formula; space group; system; theory; remark; result
amorphous MgSiO3; -; reaction Si-O + HCl → Si-Cl + H-O of one molecule with one Si-O bond, at one 1.63 Å bond picked for a low transition state, with the attacked Si bonded to 4 O, and the leaving O to 1 Si and 2 Mg at angles of 113° and 127° to the bond; r2SCAN+rVV10; "a learned potential made the glass; the molecule falls apart with no barrier; the attacked bond doesn't fully break"; computed Γ-point band gap of the product supercell 4.36 eV
borophosphosilicate glass with three B and two P to 14 Si (modelled as Si28B6P4O75); -; reaction P-O + HCl → P-Cl + H-O of one molecule with one P-O bond, at one 1.56 Å bond picked for a low transition state, with the attacked P bonded to 4 O, and the leaving O to 1 P and 1 Si at an angle of 134° to the bond; r2SCAN+rVV10; the glass is a bond-switching model; "zero-point contribution to the precursor-state energy (referenced to the gas-phase molecule and pristine glass) 0.07 eV; ΔZPE of reaction (vs. free molecule + bare glass) 0.14 eV"
cubic diamond (C); -; monovacancy complexed with a substitutional Mg impurity (VC–MgC), charge -1, spin 3/2, about C2h symmetry, nucleus: Mg with 6 C at 2.06 to 2.09 Å, part of the defect, 2.08 Å from the atom with the most spin; DD-PBE0 on HSE06 geometries; the ground state is unsure; "²⁵Mg NQCC 24.8 MHz; Voronoi atomic spin population ρ 0.115 electrons"
reaction Si2Cl6* → 2 SiCl3* on Ni/Si-terminated NiSi(111) precovered with 1.9 Me-amd per nm²; -; 1.54 nm² cell, Me-amd: N,N'-dimethylacetamidinate; RPBE//rev-vdW-DF2; "the search may have missed a lower arrangement of the layer; only an estimate, as no saddle converged; the clean surface's cell may differ in width; the clean surface's value is doubtful"; difference in gas-referenced transition-state energy between the covered and clean surfaces (covered − clean) 0.30 eV
YF₃(010) with a single YF₃ unit added; -; reaction YCl* + F* + HCl(g) → YCl2* + HF(g) at the added Y atom (originally bonded to 6 F), simulation cell with a 1.66 nm² cross-section parallel to the surface; rev-vdW-DF2//r2SCAN+rVV10; not checked against measurements; reaction energy ΔE for taking up the ligand 0.36 eV
SiO₂(101) surface (α-cristobalite) bearing 4.9 OH/nm² as single silanols; -; "reaction O-AlMeCl* + OH → O-AlCl(OH)* + Me (ligand's substitution by a radical; following O-H* + AlMe2Cl → O-AlMeCl* + CH4; the grafted Al is bonded to one O and one OH of the surface), cell cross-section 1.63 nm² parallel to the surface"; ωB97M-V//r2SCAN+rVV10; "not checked against measurements; a barrierless path may exist; the saddle may be that of another motion; the surface has already gained unpaired spins"; activation energy from the adsorbed state 0.19 eV
ligand redistribution BCl₂CH₂CH₃(g) + Zn(C₂H₅)₂(g) → BCl(CH₂CH₃)₂(g) + Zn(C₂H₅)Cl(g); -; -; ωB97X-D3(BJ); -; "R_B–Cl (reacting bond in reactant 1) 1.75 Å; B–Cl Mayer bond order in the first reactant (reacting bond) 1.31; Hirshfeld charge q_B in reactant 1 0.18 e; length of the reacting Zn–C bond in the second reactant 1.96 Å; Zn-C Mayer BO (reacting bond, reactant 2) 0.97; Zn Hirshfeld charge (reactant 2) 0.48 e"
N diffusion along the coincidence interface of Mo(110) with N-terminated wurtzite AlN(000-1); -; matched at 6:5 surface cells, rotated by 19.5°, AlN strained by 1.4% and -0.6%; RPBE; "the same calculation in r2SCAN missed its lab check; an idealized interface"; energy of the segregated solute minus that at its most stable site in bulk Mo -1.48 eV
IrF6 adsorbed on Si-terminated IrSi(011) (axes b < a < c) precovered with 7.6 CH3 per nm²; -; 1.57 nm² of surface per periodic cell; rev-vdW-DF2; the layer rearranges into a higher form than its reference, and a lower one may exist; "net Bader charge of the adsorbate -2.07 e; change in surface work function after adsorption 1.33 eV; highest-frequency harmonic mode of the adsorbate 611 cm⁻¹"
an extra Ni atom in amorphous Ta2O5; -; charge +1, Fermi level at mid-gap, mean over cells' lowest sites; PBEsol on r2SCAN geometries; "not checked against measurements; a learned potential made the glass"; "E_sol (ref. bulk Ni) 0.81 eV; dissolution energy with respect to a free Ni atom -4.65 eV"
Cu(CH3N(CH3)CH2C(CH3)O) adsorbed on Al/Cu-terminated θ-CuAl2(101); -; -; r2SCAN+rVV10//rev-vdW-DF2; the same calculation in rev-vdW-DF2 missed its lab check; formation energy relative to Cu(s), CH₄(g), H₂O(g), NH₃(g) and H₂(g) 4.06 eV
cubic Sc₂O₃; #206; Sc vacancy defect (VSc), Sc site in a shell of 6 O, mean radius 2.12 Å, charge states -1 and -2 with net moments of 0 μB and 1 μB respectively, the -2 state being metastable; HSE06 + one-dimensional multiphonon theory; "one charge is never the lowest (negative U); a lower electronic state was found; the carrier changes its orbital on the way; one vibration describes it poorly; from an extrapolated curve; such values missed their lab check badly, and real capture can be far faster"; "direct MPE electron capture cross section at 300 K (initial charge -1) 5.7e-20 cm²; direct MPE electron capture cross section at 150 K (initial charge -1) 1.4e-20 cm²; direct MPE electron capture cross section at 450 K (initial charge -1) 1.1e-19 cm²; electron capture coefficient Cn at 300 K by direct multiphonon capture, initial charge state -1 6.5e-13 cm³/s; Eσ for electron capture near 300 K, initial charge state q = -1 0.05 eV"
Al_4/CoSi₂(111) (bare, Si-Co-Si-terminated); -; prior to any reaction with the substrate; RPBE; "the same calculation in r2SCAN+rVV10 missed its lab check; the flat form isn't level"; E(heaped or upright) − E(flat-lying) 1.81 eV
amorphous In-Ga-Zn oxide (In:Ga:Zn = 2:1:1); -; Zn atom (bonded to 4 O at 1.94 to 2.01 Å), defect-free, quenched sample 8; HSE06 on r2SCAN geometries; "such values missed their lab check; a learned potential made the glass"; electric quadrupole interaction constant C_Q(⁶⁷Zn) -11.0 MHz
α-Al₂O₃; #167; Si incorporated on the Al sublattice complexed with Cl incorporated on the O sublattice (SiAl–ClO), charge -1, spin 1/2, about C1 symmetry, nucleus: Al with 6 O at 1.87 to 2.21 Å, 2.48 Å from the atom with the most spin; HSE06; the isotropic part lacks core polarization; "isotropic ²⁷Al HFCC 96.4 MHz; axial part b of the aluminum-27 hyperfine interaction (A∥ = A_iso + 2b) 5.72 MHz"
am-InGaZnO₄; -; "Zn atom (neighbours O at 2.08, 2.13, 2.15 and 2.15 Å; H at 1.58 Å; nearest metal Zn at 2.73 Å; 1.58 Å from the defect) at an O vacancy with one H 2.7 Å away (charge -1; as H on metal; the missing O was bonded to 1 In and 3 Zn; the metals nearest to the vacant site are In at 1.4 Å, Zn at 2.2 Å, Zn at 2.4 Å, Zn at 3.0 Å and In at 3.2 Å)"; r2SCAN; "not checked against measurements; a learned potential made the glass; metals trap two of the electrons, and in HSE06 such forms are almost never as stable as charge +1; includes a lasting rearrangement of the glass; without the cell's charged background, about 0.2 eV higher per unit of positive charge; with the core hole its sign may differ"; "initial-state Zn 1s binding energy relative to the average for zinc in the defect-free film 0.65 eV; initial-state Zn 1s core-level binding energy shift relative to the same atom in the defect-free structure 0.37 eV"